compound  case  theory  remark  mixing energy relative to isostructural InGaO2 and NaGaO2 sheets [meV per atom]
Na2InGa3O6  sheet  GGA-PBE  doubtful: the cell and its end members may not have kept one structure  -100.1